At the PBEsol ΔSCF on r²SCAN geometries level, the hydrogen-vacancy pair (H(i)–Vac(Si)) in zinc-blende SiGe (F-43m) (an ordered alloy, charge +1, atom: Ge with 1 H at 1.54 Å and 3 Si at 2.39 Å, 1.5 Å from the defect) (remark: such values missed their lab check; one k-point can split like atoms by about 0.3 eV) shows a Ge 2p binding energy shift with respect to the pristine bulk of 0.03 eV.
According to r²SCAN ΔSCF, molybdenum replacing germanium (Mo(Ge)) in rutile germanium dioxide (P42/mnm) (charge +2, atom: Ge with 6 O at 1.82 to 1.94 Å, 3.0 Å from the defect) (remark: such values missed their lab check) has a Ge 2p binding energy shift with respect to the pristine bulk of 0.78 eV, an initial-state contribution to the Ge 2p core-level shift relative to the perfect crystal of 0.87 eV and a screening contribution to the Ge 2p binding-energy shift with respect to the pristine crystal of -0.09 eV.
According to r²SCAN ΔSCF, the selenium-germanium pair (Se(Si)–Ge(Si)) in Si (silicon) (charge +2, atom: Ge with 3 Si at 2.39 Å and 1 Se at 2.62 Å, part of the defect) (remark: such values missed their lab check; one k-point can split like atoms by about 0.3 eV; less sure, as charge may have moved towards the hole) has a ΔEB(Ge 2p) relative to Ge_Si (q = 0) of 1.30 eV and a final-state relaxation contribution to the Ge 2p BE shift (reference: Ge on the Si sublattice at charge 0) of -0.04 eV.
According to HSE06 ΔSCF, a Ge atom (bonded to 4 Si at 2.38 to 2.40 Å; 8.5 Å into the Si0.75Ge0.25 from the interface) in a stack of SiO2 on Si0.75Ge0.25(110) strained to Si (remark: atoms' shifts narrowly missed their lab check; one small model of the interface) has a Ge 2p BE shift (reference: mean peak position inside the Si0.75Ge0.25) of 0.00 eV.